DFT results

r2SCAN+rVV10 run on H-covered Si(110) surface, apart from the reacting sites, reaction B2H6(g) → BH3* + BH3(g) (dissociative adsorption) at two bonded surface atoms (bare Si and bare Si), surface cell area 1.25 nm² (remark: the saddle covers only part of the step) finished: R(B-Si) in the transition-state geometry, new bond = 2.31 Å, R(B-B) in the transition-state geometry, bond broken = 1.85 Å, TS bond length of the shorter of the two B–H bonds that are cleaved = 1.33 Å, R(B-H) in the transition-state geometry, longer of the two bonds broken = 1.66 Å, lower bound on ν_imag at the transition state = 307 cm^-1
r2SCAN+rVV10 run on Si(001)-(2×1):H with a single C atom directly beneath the reaction site, reaction BH3(g) + H* → BH2* + H2(g) (exchange with a surface group; the two bonds swap partners) at a surface Si atom, surface cell area 2.36 nm² (remark: the saddle covers only a later part of the step; the saddle may be that of another motion) finished: R(B-Si) in the transition-state geometry, new bond = 1.95 Å, d(H–H) at the TS (bond formed) = 0.75 Å, TS bond length of the B–H bond that is cleaved = 2.58 Å, TS bond length of the Si–H bond that is cleaved = 3.42 Å, lower bound on ν_imag at the transition state = 61 cm^-1